DFT results

Q: What does DFT-r2SCAN give for In2Ga2AsSb3 (R3m)?
A: The unit-cell edge length a is 4.410 Å and the c-axis lattice parameter is 43.43 Å.

Q: What does DFT-PBE give for HfZr (#187)?
A: The unit-cell edge length a is 3.219 Å and the c-axis lattice parameter is 5.120 Å.

Q: What does PBE+D3(BJ) give for P substituting for Se (next to 2 Mo and 1 W) in WMoSe4 (Pmma) (1 in 16)?
A: The unit-cell edge length a is 12.54 Å, the lattice parameter b is 3.283 Å, the c-axis lattice parameter is 5.690 Å, the average distance from the dopant site to its 3 nearest neighbors is 2.406 Å and the atomic volume change ΔΩ/Ω0 is -1.475 %.

Q: What does DFT-PBEsol give for Pb substituting for Al in MgZnAl4O8 (I-4m2) (1 in 8)?
A: The unit-cell edge length a is 5.862 Å, the c-axis lattice parameter is 8.251 Å, the average distance from the dopant site to its 6 nearest neighbors is 2.254 Å and the atomic volume change ΔΩ/Ω0 is 6.585 %.

Q: What does DFT-PBEsol give for Sc substituting for Ca in CaMg2 (P63/mmc) (1 in 12)?
A: The unit-cell edge length a is 6.168 Å, the c-axis lattice parameter is 9.898 Å, the average distance from the dopant site to its 16 nearest neighbors is 3.573 Å and the atomic volume change ΔΩ/Ω0 is -1.610 %.

Q: What does DFT-r2SCAN give for Nb2CN (#38)?
A: The unit-cell edge length a is 5.722 Å, the lattice parameter b is 3.006 Å, the c-axis lattice parameter is 15.60 Å, the calculated density is 7.866 g cm⁻³, the average nearest-neighbor distance is 2.231 Å and the average distance d_avg from C to the 6 nearest atoms is 2.244 Å.

Task: estimate the DFT-PBEsol result for an ultrathin sheet of MoTe2.
Answer: unit-cell edge length a 3.483 Å, average nearest-neighbor distance 2.701 Å, thickness between the outermost atoms 3.605 Å and average distance d_avg from Mo to the 6 nearest atoms 2.701 Å

Task: estimate the DFT-r2SCAN result for WMoO6 (#99).
Answer: unit-cell edge length a 5.296 Å